amorphous InGaZnO₄ with a low mass density of 5.53 g cm⁻³, Zn atom (bonded to 4 O at 1.91 to 2.11 Å), quenched structure 3, no defects by r2SCAN (remark: such values missed their lab check; a learned potential made the glass; the sign means little, as η is near 1) -> QCC C_Q for Zn-67 22.0 MHz, quadrupolar asymmetry 0.92